DFT results

| Formula | Space group | System | Theory | Remark | Result |
|---|---|---|---|---|---|
| C4H9NaO7 | P-1, #2 | hole carriers | r2SCAN + SOC | The holes are so heavy that they may hop rather than move in bands, which the calculation assumes | Seebeck coefficient at 900 K (doping 1e+18 per cm³) 904 μV/K; Seebeck coefficient at 900 K (doping 1e+19 per cm³) 706 μV/K; Seebeck coefficient at 900 K (doping 1e+20 per cm³) 508 μV/K; Seebeck coefficient at 900 K (doping 1e+21 per cm³) 312 μV/K |
| Ca2ZnP2 | Cmc21 | electrons | HSE06 + SOC | - | Seebeck coefficient at 900 K (doping 1e+18 per cm³) -571 μV/K; Seebeck coefficient at 900 K (doping 1e+19 per cm³) -374 μV/K; Seebeck coefficient at 900 K (doping 1e+20 per cm³) -195 μV/K; Seebeck coefficient at 900 K (doping 1e+21 per cm³) -91 μV/K |
| AgTaO3 | P4/mbm | electrons | r2SCAN + SOC | - | Seebeck coefficient at 900 K (doping 1e+18 per cm³) -718 μV/K; Seebeck coefficient at 900 K (doping 1e+19 per cm³) -520 μV/K; Seebeck coefficient at 900 K (doping 1e+20 per cm³) -324 μV/K; Seebeck coefficient at 900 K (doping 1e+21 per cm³) -141 μV/K |
| Sr3Al2O6 | I4/mmm | holes | r2SCAN + SOC | - | Seebeck coefficient at 900 K (doping 1e+18 per cm³) 696 μV/K; Seebeck coefficient at 900 K (doping 1e+19 per cm³) 498 μV/K; Seebeck coefficient at 900 K (doping 1e+20 per cm³) 303 μV/K; Seebeck coefficient at 900 K (doping 1e+21 per cm³) 128 μV/K |
| Mg2ZnSe2S | Cmc21, #36 | hole carriers | r2SCAN + SOC | - | Seebeck coefficient at 900 K (doping 1e+18 per cm³) 726 μV/K; Seebeck coefficient at 900 K (doping 1e+19 per cm³) 528 μV/K; Seebeck coefficient at 900 K (doping 1e+20 per cm³) 333 μV/K; Seebeck coefficient at 900 K (doping 1e+21 per cm³) 158 μV/K |
| BaTe2 | I4/mcm | holes | HSE06 + SOC | - | Seebeck coefficient at 900 K (doping 1e+18 per cm³) 530 μV/K; Seebeck coefficient at 900 K (doping 1e+19 per cm³) 367 μV/K; Seebeck coefficient at 900 K (doping 1e+20 per cm³) 185 μV/K; Seebeck coefficient at 900 K (doping 1e+21 per cm³) 65 μV/K |
| CdIn4P4Se | R3m | electrons | HSE06 + SOC | - | Seebeck coefficient at 900 K (doping 1e+18 per cm³) -341 μV/K; Seebeck coefficient at 900 K (doping 1e+19 per cm³) -162 μV/K |
| Li2CeN2 | P-3m1, #164 | electrons as charge carriers | HSE06 + SOC | The electrons are so heavy that they may hop rather than move in bands, which the calculation assumes | Seebeck coefficient at 900 K (doping 1e+18 per cm³) -915 μV/K; Seebeck coefficient at 900 K (doping 1e+19 per cm³) -717 μV/K; Seebeck coefficient at 900 K (doping 1e+20 per cm³) -519 μV/K; Seebeck coefficient at 900 K (doping 1e+21 per cm³) -320 μV/K |
| sulvanite-type Cu3NbSe4 | - | hole carriers | r2SCAN + SOC | - | Seebeck coefficient at 900 K (doping 1e+18 per cm³) 734 μV/K; Seebeck coefficient at 900 K (doping 1e+19 per cm³) 538 μV/K; Seebeck coefficient at 900 K (doping 1e+20 per cm³) 342 μV/K; Seebeck coefficient at 900 K (doping 1e+21 per cm³) 165 μV/K |
| BaP3 | C2/m, #12 | electrons as charge carriers | HSE06 + SOC | - | Seebeck coefficient at 900 K (doping 1e+18 per cm³) -566 μV/K; Seebeck coefficient at 900 K (doping 1e+19 per cm³) -377 μV/K; Seebeck coefficient at 900 K (doping 1e+20 per cm³) -187 μV/K |
| RbScS2 | R-3m | electrons | r2SCAN + SOC | - | Seebeck coefficient at 900 K (doping 1e+18 per cm³) -719 μV/K; Seebeck coefficient at 900 K (doping 1e+19 per cm³) -521 μV/K; Seebeck coefficient at 900 K (doping 1e+20 per cm³) -325 μV/K; Seebeck coefficient at 900 K (doping 1e+21 per cm³) -147 μV/K |
| BaCu3InS4 | Ama2 | electrons | HSE06 + SOC | - | Seebeck coefficient at 900 K (doping 1e+18 per cm³) -472 μV/K; Seebeck coefficient at 900 K (doping 1e+19 per cm³) -278 μV/K; Seebeck coefficient at 900 K (doping 1e+20 per cm³) -113 μV/K |
| Al3O3N | R-3m, #166 | electrons as charge carriers | r2SCAN + SOC | - | Seebeck coefficient at 900 K (doping 1e+18 per cm³) -515 μV/K; Seebeck coefficient at 900 K (doping 1e+19 per cm³) -319 μV/K; Seebeck coefficient at 900 K (doping 1e+20 per cm³) -141 μV/K |
| AgRhS2 | R-3m, #166 | hole carriers | HSE06 + SOC | - | Seebeck coefficient at 900 K (doping 1e+18 per cm³) 805 μV/K; Seebeck coefficient at 900 K (doping 1e+19 per cm³) 609 μV/K; Seebeck coefficient at 900 K (doping 1e+20 per cm³) 411 μV/K; Seebeck coefficient at 900 K (doping 1e+21 per cm³) 216 μV/K |
| ZrAl3-type Pd3In | I4/mmm, #139 | hole carriers | r2SCAN + SOC | The undoped crystal's own electrons and holes change the coefficient by 10 μV/K or more up to 10²¹ per cm³ at 300 K, up to 10²¹ at 600 K and up to 10²¹ at 900 K, and the second set's often at heavier doping and lower temperature too. Those values, of which some even have their sign reversed, hang on the overlap, and on giving electrons and holes the same relaxation time | Seebeck coefficient at 900 K (doping 1e+18 per cm³) -12 μV/K; Seebeck coefficient at 900 K (doping 1e+19 per cm³) -12 μV/K; Seebeck coefficient at 900 K (doping 1e+20 per cm³) -11 μV/K; Seebeck coefficient at 900 K (doping 1e+21 per cm³) -8 μV/K |
| InBr3 | C2/m, #12 | hole carriers | r2SCAN + SOC | - | Seebeck coefficient at 900 K (doping 1e+18 per cm³) 825 μV/K; Seebeck coefficient at 900 K (doping 1e+19 per cm³) 626 μV/K; Seebeck coefficient at 900 K (doping 1e+20 per cm³) 428 μV/K; Seebeck coefficient at 900 K (doping 1e+21 per cm³) 230 μV/K |
| Rb2SiF6 | Fm-3m, #225 | hole carriers | r2SCAN + SOC | The holes are so heavy that they may hop rather than move in bands, which the calculation assumes | Seebeck coefficient at 900 K (doping 1e+18 per cm³) 907 μV/K; Seebeck coefficient at 900 K (doping 1e+19 per cm³) 709 μV/K; Seebeck coefficient at 900 K (doping 1e+20 per cm³) 510 μV/K; Seebeck coefficient at 900 K (doping 1e+21 per cm³) 310 μV/K |
| Y4SnTe4 | C2/m, #12 | hole carriers | HSE06 + SOC | - | Seebeck coefficient at 900 K (doping 1e+18 per cm³) -54 μV/K; Seebeck coefficient at 900 K (doping 1e+19 per cm³) -51 μV/K; Seebeck coefficient at 900 K (doping 1e+20 per cm³) -16 μV/K; Seebeck coefficient at 900 K (doping 1e+21 per cm³) 44 μV/K |
| AgHg2AlSe4 | I-42m, #121 | hole carriers | r2SCAN + SOC | The undoped crystal's own electrons and holes change the coefficient by 10 μV/K or more up to 10¹⁹ per cm³ at 600 K and up to 10²⁰ at 900 K, and the second set's often at heavier doping and lower temperature too. Those values, of which some even have their sign reversed, hang on the gap, and on giving electrons and holes the same relaxation time. r2SCAN usually makes a gap too narrow. HSE06 gives these bands a gap of 0.93 eV | Seebeck coefficient at 900 K (doping 1e+18 per cm³) -165 μV/K; Seebeck coefficient at 900 K (doping 1e+19 per cm³) 76 μV/K; Seebeck coefficient at 900 K (doping 1e+20 per cm³) 365 μV/K; Seebeck coefficient at 900 K (doping 1e+21 per cm³) 188 μV/K |
| ScGaS3 | Pnma | electrons | r2SCAN + SOC | - | Seebeck coefficient at 900 K (doping 1e+18 per cm³) -759 μV/K; Seebeck coefficient at 900 K (doping 1e+19 per cm³) -560 μV/K; Seebeck coefficient at 900 K (doping 1e+20 per cm³) -362 μV/K; Seebeck coefficient at 900 K (doping 1e+21 per cm³) -169 μV/K |
| YAuO3 | Pbcm, #57 | electrons as charge carriers | HSE06 + SOC | - | Seebeck coefficient at 900 K (doping 1e+18 per cm³) -824 μV/K; Seebeck coefficient at 900 K (doping 1e+19 per cm³) -625 μV/K; Seebeck coefficient at 900 K (doping 1e+20 per cm³) -427 μV/K; Seebeck coefficient at 900 K (doping 1e+21 per cm³) -229 μV/K |
| Cs2Pb(NO3)2Cl2 | I41/amd | holes | HSE06 + SOC | - | Seebeck coefficient at 900 K (doping 1e+18 per cm³) 560 μV/K; Seebeck coefficient at 900 K (doping 1e+19 per cm³) 362 μV/K; Seebeck coefficient at 900 K (doping 1e+20 per cm³) 166 μV/K |
| rock-salt PbTe | Fm-3m | holes | r2SCAN + SOC | The undoped crystal's own electrons and holes change the coefficient by 10 μV/K or more up to 10¹⁸ per cm³ at 300 K, up to 10¹⁹ at 600 K and up to 10²⁰ at 900 K, and the second set's often at heavier doping and lower temperature too. Those values hang on the gap, and on giving electrons and holes the same relaxation time. r2SCAN usually makes a gap too narrow. HSE06 gives these bands a gap of 0.19 eV | Seebeck coefficient at 900 K (doping 1e+18 per cm³) 7 μV/K; Seebeck coefficient at 900 K (doping 1e+19 per cm³) 81 μV/K; Seebeck coefficient at 900 K (doping 1e+20 per cm³) 268 μV/K; Seebeck coefficient at 900 K (doping 1e+21 per cm³) 147 μV/K |
| BiTeSe | C2/m, #12 | hole carriers | r2SCAN + SOC | The undoped crystal's own electrons and holes change the coefficient by 10 μV/K or more up to 10¹⁹ per cm³ at 600 K and up to 10²⁰ at 900 K, and the second set's often at heavier doping and lower temperature too. Those values hang on the gap, and on giving electrons and holes the same relaxation time. r2SCAN usually makes a gap too narrow. HSE06 gives these bands a gap of 0.33 eV | Seebeck coefficient at 900 K (doping 1e+18 per cm³) 1 μV/K; Seebeck coefficient at 900 K (doping 1e+19 per cm³) 45 μV/K; Seebeck coefficient at 900 K (doping 1e+20 per cm³) 218 μV/K; Seebeck coefficient at 900 K (doping 1e+21 per cm³) 116 μV/K |